Computed values

Crystal & Symmetry & System & Functional & Remark & Result \\
\hline
Mo (molybdenum) & #229 & ordered Ir-for-Mo substitution (1 per 16 Mo sites), neutral Mo$_{15}$Ir supercell, space group Pm-3m & DFT (r2SCAN) & - & mean lattice parameter ⟨a⟩ (host-cell basis) 3.145 Å \\
diamond-cubic germanium & #227 & complex formed by a substitutional S impurity and a substitutional Ga impurity, total spin moment of 1 μB in the 0 charge state and 0 μB in the -1 charge state & DD-r2SCAN + one-dimensional multiphonon theory with HSE06 coupling & it has rearranged away from the named sites; one vibration describes it poorly; such values missed their lab check badly, and real capture can be far faster & direct non-radiative multiphonon capture cross-section for electrons at room temperature, defect initially in charge state 0 1.1e-15 cm² \\
HBr adsorbed on a clean amorphous Al$_2$O$_3$ surface & - & associative (non-dissociative) adsorption at 0.90 nm⁻² & r2SCAN+rVV10 & one small patch, and a learned potential made the glass; at best metastable, as a reacted form is lower in r2SCAN+rVV10 & d$_{min}$(Br_ads-Al_surf) 2.97 Å; closest H···O hydrogen-bonding contact, adsorbate Br-H as donor 2.03 Å; largest-magnitude change in Br-H bond length on adsorption (signed) 0.034 Å \\
HfZrO$_4$ (HZO) & #7 & complex formed by Y replacing Zr and Ga replacing Hf, polar orthorhombic phase, Hf and Zr in alternate (001) planes, charge -1, spin 1/2, about C1 symmetry, nucleus: Zr with 7 O at 2.00 to 2.30 Å, 3.15 Å from the atom with the most spin & PBEsol on HSE06 geometries & this charge is never the stable one; the isotropic part is numerically unsure by about 3 MHz; the isotropic part lacks core polarization & a$_{iso}$(⁹¹Zr) 2.07 MHz \\